DFT results

The reaction Hf(NEtMe)4 → Hf(NEtMe)3* + NEtMe* (Hf(NEtMe)4 = tetrakis(ethylmethylamido)hafnium) at a full inhibitor layer of pyridine (bound by pyridine → C5H4N* + ½ H2; 4.7 per nm²), less one molecule per cell, on clean Cu(111) (1.48 nm² slab cell, gas phase at 10 Pa) was studied in transition-state theory on optB88-vdW//r²SCAN+rVV10 (remark: not checked against measurements; from a constrained structure, not a true saddle; with estimated vibrations), where its log10[k(250 °C)/s⁻¹] for the adsorbed precursor state reacting equals -18.5.

Within transition-state theory on HSE06-D3(BJ)//r²SCAN+rVV10, the reaction O-H* + RuO4 → O-RuO3(OH)* on amorphous SiO2 after drying, with exposed, strained Si and a free OH coverage of 1.4 per nm² (1.45 nm² slab cell, gas phase at 10 Pa) (remark: r2SCAN+rVV10 missed its lab check on sticking probabilities; one patch of a glass that a learned potential made; the slab has a lower form; with estimated vibrations) is found to have a log10[k(250 °C)/s⁻¹] for the adsorbed precursor state reacting of -1.3.

Within transition-state theory on optB88-vdW//r²SCAN+rVV10, the reaction O-H* + Hf(MeCp)2Me2 → O-Hf(MeCp)Me2* + MeCpH (Hf(MeCp)2Me2 = dimethylbis(methylcyclopentadienyl)hafnium) at a full inhibitor layer of aniline (bound by aniline + OH* → C6H6N* + H2O; 4.2 per nm²) on a-HfO2 (6.7 OH/nm²) (1.19 nm² slab cell, gas phase at 10 Pa) (remark: not checked against measurements; crowded by its periodic images; from a constrained structure, not a true saddle; one patch of a glass that a learned potential made; with estimated vibrations) is found to have a log10[k(250 °C)/s⁻¹] for the adsorbed precursor state reacting of -51.0.

Within transition-state theory on rev-vdW-DF2//r²SCAN+rVV10, the reaction O-H* + Mo(PhEt)2 → O-Mo(PhEt)(PhEt·H)* (Mo(PhEt)2 = bis(ethylbenzene)molybdenum) at a full inhibitor layer of aniline (bound by aniline + OH* → C6H6N* + H2O; 4.5 per nm²), less one molecule per cell, on a-Al2O3 (7.2 OH/nm²) (1.11 nm² slab cell, gas phase at 10 Pa) (remark: not checked against measurements; from a constrained structure, not a true saddle; one patch of a glass that a learned potential made; the slab has a lower form; with estimated vibrations) is found to have a log10[k(250 °C)/s⁻¹] for the adsorbed precursor state reacting of -54.5.

Within transition-state theory on ωB97M-V//r²SCAN+rVV10, the reaction N-H* + Ru(tmm)(CO)3 → N-Ru(CO)3(tmm·H)* (Ru(tmm)(CO)3 = tricarbonyl(trimethylenemethane)ruthenium) at a full inhibitor layer of butyltrihydroxysilane (bound by Si(nBu)(OH)3 + NH2* → SiC4H11O3* + NH3; 3.4 per nm²) on a-Si3N4 surface bearing 4.3 NH2 groups and 4.3 NH groups per nm² (1.16 nm² slab cell, gas phase at 10 Pa) (remark: not checked against measurements; from a constrained structure, not a true saddle; its edge-sharing tetrahedra may be unusually reactive; one patch of a glass that a learned potential made; the slab has a lower form; with estimated vibrations) is found to have a log10[k(250 °C)/s⁻¹] for the adsorbed precursor state reacting of -30.0.

Within transition-state theory on optB88-vdW//r²SCAN+rVV10, the reaction [C6H17N2Si]* + Hf(OtBu)4 → OtBu* + [C6H17N2Si]Hf(OtBu)3* (Hf(OtBu)4 = tetrakis(tert-butoxo)hafnium) at a full inhibitor layer of bis(dimethylamino)dimethylsilane (bound by SiMe2(NMe2)2 → SiC6H17N2* + ½ H2; 1.9 per nm²) on clean Ru(0001) (1.57 nm² slab cell, gas phase at 10 Pa) (remark: not checked against measurements; a structure isn't fully relaxed; from a constrained structure, not a true saddle; with estimated vibrations) is found to have a log10[k(250 °C)/s⁻¹] for the adsorbed precursor state reacting of -29.2.

Within transition-state theory on rev-vdW-DF2//r²SCAN+rVV10, the reaction [C3H7O]* + Hf(NMe2)4 → NMe2* + [C3H7O]Hf(NMe2)3 (Hf(NMe2)4 = tetrakis(dimethylamido)hafnium) at a full inhibitor layer of isopropanol (bound by iPrOH → C3H7O* + ½ H2; 4.0 per nm²) on clean W(110) (1.48 nm² slab cell, gas phase at 10 Pa) (remark: not checked against measurements; a structure isn't fully relaxed; from a constrained structure, not a true saddle; includes a rearrangement of the surface; the top may be a constrained point on the way into the layer; with estimated vibrations) is found to have a log10[k(250 °C)/s⁻¹] for the adsorbed precursor state reacting of -14.1.